dielectric-dependent range-separated hybrid r2SCAN predicts that substrate-free 1L 2H-MoS₂ with one Ru adatom has an equilibrium charge state at midgap of 0.00 e, a maximum stable charge state of 1 e and a q_min (stable charge states) of -1 e. ωB97M-V//ωB97X-D3(BJ) predicts that gaseous TeCl(NMe2) (name: chloro(dimethylamido)tellurium) has a Te-centred 5p character of the orbital holding the additional electron in the structurally relaxed anion of 67 %, a N-centred 2p character of the orbital holding the additional electron in the structurally relaxed anion of 18 %, a Cl-centred 3p character of the orbital holding the additional electron in the structurally relaxed anion of 9 % and a root-mean-square radius of the excess electron's orbital at the optimized anion geometry of 2.0 angstrom. a mean-field microkinetic model on optB88-vdW//rev-vdW-DF2 (worse than guessing on published processes) predicts that Mo thermal ALD process MoF₅/CH₃CH₂I/H₂ on Mo(110) (doses: 10 Pa for 2 s then 100 Pa for 10 s then 100 Pa for 10 s, with 5 s purges) (remark: this model missed its lab check; near this end, growth that counts as self-limited may still rise with the dose) has a T_max of the ALD window (temperature scan from 50 to 400 °C) of 400 °C. r2SCAN meta-GGA gives a Ga-site vacancy paired with an As-site vacancy in gallium(III) arsenide (net charge -2 e) (remark: such values missed their lab check; one k-point can split like atoms by about 0.3 eV) an initial-state As 3d BE shift vs. the perfect crystal (avg. of 3 atoms, 2.8 Å from defect center) of -1.17 eV and an initial-state As 3d BE shift vs. the perfect crystal (avg. of 2 atoms, 3.9 Å from defect center) of -0.36 eV.